Task: estimate the r2SCAN+rVV10 result for a (0001)-oriented AlGeSe surface (space group P-3m1).
Answer: surface energy σ 0.12 J m-2

Task: estimate the r²SCAN result for SrScCoRuAg (space group Cmcm) (remark: the magnetic order is undecided).
Answer: magnetic moment 0.30 Bohr magnetons per atom

Task: estimate the r²SCAN result for CsCl-type VMn.
Answer: magnetic moment 0.10 Bohr magnetons per atom

Q: What does r²SCAN give for FeRu2B (space group P-6m2)?
A: The magnetic moment is 0.00 Bohr magnetons per atom.

Task: estimate the r²SCAN result for Zn3Fe2GeS8 (space group Pc).
Answer: magnetic moment 0.00 Bohr magnetons per atom

Task: estimate the r2SCAN+rVV10 result for a (102)-oriented Zn4P2S surface (space group P4_32_12) (remark: perhaps lowered by a distortion).
Answer: surface energy σ 0.72 J m-2

Q: What does r²SCAN give for VCrMn4Ge2C2 (space group Amm2)?
A: The formation enthalpy is -0.15 eV/atom.

Q: What does r²SCAN give for the (110) surface of V2Sn (space group I4/mmm)?
A: The surface energy σ is 1.45 J m-2.

Task: estimate the RPBE result for Ti2B (space group I4/mcm) (compare: mixture).
Answer: RPBE equilibrium volume 13.00 Å3/atom and ΔEf (RPBE) -0.389 eV/atom

Q: What does HSE give for Nb9VO25 (space group P4/n)?
A: The computed bandgap energy is 3.51 eV.

Task: estimate the r²SCAN result for a (001)-oriented Cd3InCr8AsSe3S12 surface (space group P1).
Answer: surface energy σ 0.74 J m-2

Q: What does r2SCAN+rVV10 give for HfNi4As4 (space group C2/m)?
A: The formation enthalpy is -0.45 eV/atom.